SnSr$_2$O$_4$ (Pbam, No. 55), indium on the tin site (InSn), site fraction 1/4 by rMGGAC → net spin magnetic moment per cell 1 μB, highest spin magnetic moment among all atomic sites 0.168 μB